First-principles data

HSE06 + SOC gives electrons in SrGaPO (P63mc) a Seebeck coefficient at 600 K and a carrier concentration of 1e+18 cm⁻³ of -626 μV K⁻¹, a Seebeck coefficient at 600 K and a carrier concentration of 1e+19 cm⁻³ of -428 μV K⁻¹, a Seebeck coefficient at 600 K and a carrier concentration of 1e+20 cm⁻³ of -237 μV K⁻¹ and a Seebeck coefficient at 600 K and a carrier concentration of 1e+21 cm⁻³ of -82 μV K⁻¹.
r2SCAN + SOC gives n-type conduction in 6H-perovskite Ba3MgSb2O9 a Seebeck coefficient at 600 K and a carrier concentration of 1e+18 cm⁻³ of -473 μV K⁻¹, a Seebeck coefficient at 600 K and a carrier concentration of 1e+19 cm⁻³ of -278 μV K⁻¹ and a Seebeck coefficient at 600 K and a carrier concentration of 1e+20 cm⁻³ of -111 μV K⁻¹.
r2SCAN + SOC gives mobile holes (h⁺) in gallium iodate (P63, no. 173) (remark: The holes are so heavy that they may hop rather than move in bands, which the calculation assumes) a Seebeck coefficient at 600 K and a carrier concentration of 1e+18 cm⁻³ of 840 μV K⁻¹, a Seebeck coefficient at 600 K and a carrier concentration of 1e+19 cm⁻³ of 642 μV K⁻¹, a Seebeck coefficient at 600 K and a carrier concentration of 1e+20 cm⁻³ of 443 μV K⁻¹ and a Seebeck coefficient at 600 K and a carrier concentration of 1e+21 cm⁻³ of 245 μV K⁻¹.
r2SCAN + SOC predicts that mobile holes (h⁺) in In6Se7 (P21/m, no. 11) (remark: The undoped crystal's own electrons and holes change the coefficient by 10 μV/K or more up to 10¹⁹ per cm³ at 300 K, up to 10¹⁹ at 600 K and up to 10²⁰ at 900 K, and the second set's often at heavier doping and lower temperature too. Those values, of which some even have their sign reversed, hang on the gap, and on giving electrons and holes the same relaxation time. r2SCAN usually makes a gap too narrow. HSE06 gives these bands a gap of 0.30 eV) has a Seebeck coefficient at 600 K and a carrier concentration of 1e+18 cm⁻³ of -28 μV K⁻¹, a Seebeck coefficient at 600 K and a carrier concentration of 1e+19 cm⁻³ of 71 μV K⁻¹, a Seebeck coefficient at 600 K and a carrier concentration of 1e+20 cm⁻³ of 113 μV K⁻¹ and a Seebeck coefficient at 600 K and a carrier concentration of 1e+21 cm⁻³ of 41 μV K⁻¹.
HSE06 hybrid DFT predicts that electrons in TmCuGe (P63/mmc) has a Seebeck coefficient at 600 K and a carrier concentration of 1e+18 cm⁻³ of -21 μV K⁻¹, a Seebeck coefficient at 600 K and a carrier concentration of 1e+19 cm⁻³ of -21 μV K⁻¹, a Seebeck coefficient at 600 K and a carrier concentration of 1e+20 cm⁻³ of -21 μV K⁻¹ and a Seebeck coefficient at 600 K and a carrier concentration of 1e+21 cm⁻³ of -22 μV K⁻¹.
HSE06 + SOC predicts that holes in LiSr3NbO6 (R-3c) has a Seebeck coefficient at 600 K and a carrier concentration of 1e+18 cm⁻³ of 797 μV K⁻¹, a Seebeck coefficient at 600 K and a carrier concentration of 1e+19 cm⁻³ of 598 μV K⁻¹, a Seebeck coefficient at 600 K and a carrier concentration of 1e+20 cm⁻³ of 401 μV K⁻¹ and a Seebeck coefficient at 600 K and a carrier concentration of 1e+21 cm⁻³ of 207 μV K⁻¹.
HSE06 + SOC gives electrons in CsAs3O8 (C2/c) a Seebeck coefficient at 600 K and a carrier concentration of 1e+18 cm⁻³ of -492 μV K⁻¹, a Seebeck coefficient at 600 K and a carrier concentration of 1e+19 cm⁻³ of -296 μV K⁻¹ and a Seebeck coefficient at 600 K and a carrier concentration of 1e+20 cm⁻³ of -123 μV K⁻¹.
r2SCAN + SOC gives n-type conduction in AgZnInF6 (P-31c, no. 163) a Seebeck coefficient at 600 K and a carrier concentration of 1e+18 cm⁻³ of -491 μV K⁻¹, a Seebeck coefficient at 600 K and a carrier concentration of 1e+19 cm⁻³ of -295 μV K⁻¹ and a Seebeck coefficient at 600 K and a carrier concentration of 1e+20 cm⁻³ of -125 μV K⁻¹.
r2SCAN + SOC gives mobile holes (h⁺) in ZnHfN2 (P3m1, no. 156) a Seebeck coefficient at 600 K and a carrier concentration of 1e+18 cm⁻³ of 604 μV K⁻¹, a Seebeck coefficient at 600 K and a carrier concentration of 1e+19 cm⁻³ of 408 μV K⁻¹, a Seebeck coefficient at 600 K and a carrier concentration of 1e+20 cm⁻³ of 225 μV K⁻¹ and a Seebeck coefficient at 600 K and a carrier concentration of 1e+21 cm⁻³ of 101 μV K⁻¹.
r2SCAN + SOC predicts that n-type conduction in elpasolite Cs2KScCl6 (Fm-3m, no. 225) has a Seebeck coefficient at 600 K and a carrier concentration of 1e+18 cm⁻³ of -796 μV K⁻¹, a Seebeck coefficient at 600 K and a carrier concentration of 1e+19 cm⁻³ of -597 μV K⁻¹, a Seebeck coefficient at 600 K and a carrier concentration of 1e+20 cm⁻³ of -399 μV K⁻¹ and a Seebeck coefficient at 600 K and a carrier concentration of 1e+21 cm⁻³ of -198 μV K⁻¹.
r2SCAN + SOC gives mobile holes (h⁺) in CaPdP2O7 (Imma, no. 74) (remark: The undoped crystal's own electrons and holes change the coefficient by 10 μV/K or more up to 10¹⁸ per cm³ at 600 K and up to 10¹⁹ at 900 K, and the second set's often at heavier doping and lower temperature too. Those values hang on the gap, and on giving electrons and holes the same relaxation time. r2SCAN usually makes a gap too narrow. HSE06 gives these bands a gap of 2.38 eV) a Seebeck coefficient at 600 K and a carrier concentration of 1e+18 cm⁻³ of 648 μV K⁻¹, a Seebeck coefficient at 600 K and a carrier concentration of 1e+19 cm⁻³ of 501 μV K⁻¹, a Seebeck coefficient at 600 K and a carrier concentration of 1e+20 cm⁻³ of 302 μV K⁻¹ and a Seebeck coefficient at 600 K and a carrier concentration of 1e+21 cm⁻³ of 88 μV K⁻¹.
HSE06 + SOC gives electrons in RbCaAs (P4/nmm) a Seebeck coefficient at 600 K and a carrier concentration of 1e+18 cm⁻³ of -401 μV K⁻¹, a Seebeck coefficient at 600 K and a carrier concentration of 1e+19 cm⁻³ of -211 μV K⁻¹ and a Seebeck coefficient at 600 K and a carrier concentration of 1e+20 cm⁻³ of -70 μV K⁻¹.
r2SCAN + SOC predicts that mobile holes (h⁺) in D022 tantalum trialuminide (remark: The undoped crystal's own electrons and holes change the coefficient by 10 μV/K or more up to 10²¹ per cm³ at 300 K, up to 10²¹ at 600 K and up to 10²¹ at 900 K, and the second set's often at heavier doping and lower temperature too. Those values, of which some even have their sign reversed, hang on the overlap, and on giving electrons and holes the same relaxation time. HSE06 gives these bands no gap) has a Seebeck coefficient at 600 K and a carrier concentration of 1e+18 cm⁻³ of -7 μV K⁻¹, a Seebeck coefficient at 600 K and a carrier concentration of 1e+19 cm⁻³ of -6 μV K⁻¹, a Seebeck coefficient at 600 K and a carrier concentration of 1e+20 cm⁻³ of -1 μV K⁻¹ and a Seebeck coefficient at 600 K and a carrier concentration of 1e+21 cm⁻³ of 43 μV K⁻¹.
HSE06 + SOC gives holes in NaBeAs (P63/mmc) a Seebeck coefficient at 600 K and a carrier concentration of 1e+18 cm⁻³ of 569 μV K⁻¹, a Seebeck coefficient at 600 K and a carrier concentration of 1e+19 cm⁻³ of 374 μV K⁻¹, a Seebeck coefficient at 600 K and a carrier concentration of 1e+20 cm⁻³ of 197 μV K⁻¹ and a Seebeck coefficient at 600 K and a carrier concentration of 1e+21 cm⁻³ of 85 μV K⁻¹.
HSE06 + SOC gives mobile holes (h⁺) in BaMgSe2 (Cmcm, no. 63) a Seebeck coefficient at 600 K and a carrier concentration of 1e+18 cm⁻³ of 610 μV K⁻¹, a Seebeck coefficient at 600 K and a carrier concentration of 1e+19 cm⁻³ of 413 μV K⁻¹, a Seebeck coefficient at 600 K and a carrier concentration of 1e+20 cm⁻³ of 225 μV K⁻¹ and a Seebeck coefficient at 600 K and a carrier concentration of 1e+21 cm⁻³ of 87 μV K⁻¹.
r2SCAN + SOC gives electrons in Ba2SrCaTe4 (P2/m) a Seebeck coefficient at 600 K and a carrier concentration of 1e+18 cm⁻³ of -578 μV K⁻¹, a Seebeck coefficient at 600 K and a carrier concentration of 1e+19 cm⁻³ of -381 μV K⁻¹, a Seebeck coefficient at 600 K and a carrier concentration of 1e+20 cm⁻³ of -194 μV K⁻¹ and a Seebeck coefficient at 600 K and a carrier concentration of 1e+21 cm⁻³ of -61 μV K⁻¹.
HSE06 + SOC predicts that n-type conduction in scandium(III) selenide (Fddd, no. 70) has a Seebeck coefficient at 600 K and a carrier concentration of 1e+18 cm⁻³ of -598 μV K⁻¹, a Seebeck coefficient at 600 K and a carrier concentration of 1e+19 cm⁻³ of -400 μV K⁻¹, a Seebeck coefficient at 600 K and a carrier concentration of 1e+20 cm⁻³ of -210 μV K⁻¹ and a Seebeck coefficient at 600 K and a carrier concentration of 1e+21 cm⁻³ of -63 μV K⁻¹.
r2SCAN + SOC predicts that mobile holes (h⁺) in HfZr2Pt4Sb4 (I-42m, no. 121) (remark: The undoped crystal's own electrons and holes change the coefficient by 10 μV/K or more up to 10¹⁸ per cm³ at 900 K, and the second set's often at heavier doping and lower temperature too. Those values hang on the gap, and on giving electrons and holes the same relaxation time. HSE06 gives these bands a gap of 1.15 eV) has a Seebeck coefficient at 600 K and a carrier concentration of 1e+18 cm⁻³ of 654 μV K⁻¹, a Seebeck coefficient at 600 K and a carrier concentration of 1e+19 cm⁻³ of 456 μV K⁻¹, a Seebeck coefficient at 600 K and a carrier concentration of 1e+20 cm⁻³ of 268 μV K⁻¹ and a Seebeck coefficient at 600 K and a carrier concentration of 1e+21 cm⁻³ of 109 μV K⁻¹.
HSE06 + SOC gives holes in Sr2SnTe2S2 (P21/m) a Seebeck coefficient at 600 K and a carrier concentration of 1e+18 cm⁻³ of 502 μV K⁻¹, a Seebeck coefficient at 600 K and a carrier concentration of 1e+19 cm⁻³ of 308 μV K⁻¹, a Seebeck coefficient at 600 K and a carrier concentration of 1e+20 cm⁻³ of 138 μV K⁻¹ and a Seebeck coefficient at 600 K and a carrier concentration of 1e+21 cm⁻³ of 32 μV K⁻¹.
HSE06 + SOC predicts that mobile holes (h⁺) in CsGa7 (R-3m, no. 166) has a Seebeck coefficient at 600 K and a carrier concentration of 1e+18 cm⁻³ of -44 μV K⁻¹, a Seebeck coefficient at 600 K and a carrier concentration of 1e+19 cm⁻³ of -44 μV K⁻¹, a Seebeck coefficient at 600 K and a carrier concentration of 1e+20 cm⁻³ of -44 μV K⁻¹ and a Seebeck coefficient at 600 K and a carrier concentration of 1e+21 cm⁻³ of 2 μV K⁻¹.
HSE06 + SOC predicts that mobile holes (h⁺) in orthorhombic zirconium(IV) nitride has a Seebeck coefficient at 600 K and a carrier concentration of 1e+18 cm⁻³ of 572 μV K⁻¹, a Seebeck coefficient at 600 K and a carrier concentration of 1e+19 cm⁻³ of 376 μV K⁻¹, a Seebeck coefficient at 600 K and a carrier concentration of 1e+20 cm⁻³ of 194 μV K⁻¹ and a Seebeck coefficient at 600 K and a carrier concentration of 1e+21 cm⁻³ of 76 μV K⁻¹.
r2SCAN + SOC predicts that mobile holes (h⁺) in InGa2N3 (Cc, no. 9) (remark: The undoped crystal's own electrons and holes change the coefficient by 10 μV/K or more up to 10¹⁸ per cm³ at 900 K, and the second set's often at heavier doping and lower temperature too. Those values hang on the gap, and on giving electrons and holes the same relaxation time. r2SCAN usually makes a gap too narrow. HSE06 gives these bands a gap of 1.92 eV) has a Seebeck coefficient at 600 K and a carrier concentration of 1e+18 cm⁻³ of 721 μV K⁻¹, a Seebeck coefficient at 600 K and a carrier concentration of 1e+19 cm⁻³ of 523 μV K⁻¹, a Seebeck coefficient at 600 K and a carrier concentration of 1e+20 cm⁻³ of 327 μV K⁻¹ and a Seebeck coefficient at 600 K and a carrier concentration of 1e+21 cm⁻³ of 147 μV K⁻¹.
HSE06 + SOC gives n-type conduction in Ca4Hf4O11 (Pm, no. 6) a Seebeck coefficient at 600 K and a carrier concentration of 1e+18 cm⁻³ of -596 μV K⁻¹, a Seebeck coefficient at 600 K and a carrier concentration of 1e+19 cm⁻³ of -399 μV K⁻¹, a Seebeck coefficient at 600 K and a carrier concentration of 1e+20 cm⁻³ of -210 μV K⁻¹ and a Seebeck coefficient at 600 K and a carrier concentration of 1e+21 cm⁻³ of -78 μV K⁻¹.
HSE06 + SOC predicts that electrons in PtSO4 (P42/m) (remark: The electrons are so heavy that they may hop rather than move in bands, which the calculation assumes) has a Seebeck coefficient at 600 K and a carrier concentration of 1e+18 cm⁻³ of -824 μV K⁻¹, a Seebeck coefficient at 600 K and a carrier concentration of 1e+19 cm⁻³ of -626 μV K⁻¹, a Seebeck coefficient at 600 K and a carrier concentration of 1e+20 cm⁻³ of -427 μV K⁻¹ and a Seebeck coefficient at 600 K and a carrier concentration of 1e+21 cm⁻³ of -230 μV K⁻¹.